DFT results

crystal; symmetry; functional; E_f [eV atom⁻¹]
Hg2MgSSe2; P3m1; PET-MAD-S 1.6 (machine-learned potential); -0.7